DFT results

Compound	Symmetry	Case	Functional	Quadrupole coupling eQVzz/h of ¹¹B [MHz]	Net spin on the atom (in its Voronoi cell) [electrons]
h-BN	#194	Be_B-Be_B associate, at the measured lattice, charge -1, spin 1/2, about C2 symmetry, nucleus: B with 3 N at 1.41 to 1.44 Å, 1.41 Å from the atom with the most spin	r2SCAN on HSE06 geometries	3.90	-0.001